monoclinic yttrium pentaphosphide [P21/m, no. 11], (0 0 1) surface, t_film = 5.2 Å
functional: DFT (r2SCAN)
work function Φ: 4.8 eV

rhombohedral Pd2Te3 [R-3c, no. 167]
functional: DFT (PBEsol)
mean density of states in a window of roughly ±0.4 eV centred on EF: 0.517 states/eV per atom

CaZnPH [P63mc], (11-20) surface, 6.0 Å film
functional: BLYP
remark: doubtful: it includes the strain energy of another functional's geometry
E_surf: 0.6 J/m2

SrY2Sn9 [P4/mmm]
functional: r2SCAN+SOC
mean density of states in a window of roughly ±0.4 eV centred on EF: 0.452 states/eV per atom

monoclinic Bi2OS2 [C2/m, no. 12]
functional: SevenNet-l3i5+D3(BJ) (machine-learned potential)
average volume per atom: 22 Å³/atom

monoclinic Bi3In3TeSe5 [Cm, no. 8]
functional: DFT (r2SCAN)
remark: doubtful
one-third of the trace of the high-frequency dielectric tensor: 16.97
isotropically averaged refractive index n(λ → ∞): 4.119

trigonal ordered Sn0.25Ge0.125Si0.625 [P3m1, no. 156], neutral Si_{Ge} (site 2 of 2), pure-element reservoirs, 64-atom supercell
functional: hybrid DFT (HSE06)
remark: doubtful: it includes the strain energy of another functional's geometry
formation energy: 0.1 eV

rhombohedral Zn3Si3WO12 [R3, no. 146], Ga_{Si}, substitution level 1/6
functional: DFT (PBEsol)
calculated ε(lowest unoccupied) − ε(highest occupied): 0.684 eV

Ba2Sc2Sb2P [I4/mmm], neutral Sc-on-Sb antisite, 35-atom cell
functional: hybrid DFT (HSE06)
mean density of states in a window of roughly ±0.4 eV centred on EF: 0.689 states/eV per atom

tetragonal GaPdY2 [P4/mmm, no. 123], (1 1 0) surface, t_film = 12.4 Å
functional: DFT (r2SCAN)
remark: doubtful
mean density of states in a window of roughly ±0.2 eV centred on EF: 0.635 states/eV per atom

orthorhombic MgGeAsP [I212121, no. 24]
functional: PET-OMAD-S (machine-learned potential)
bulk modulus B: 60 GPa

monoclinic ordered Ge2.5Si4.5C [Pm, no. 6], neutral V_{C} (next to 4 Si), pure-element reservoirs, 32-atom supercell
functional: hybrid DFT (HSE06)
remark: doubtful: it includes the strain energy of another functional's geometry
formation energy: 1.4 eV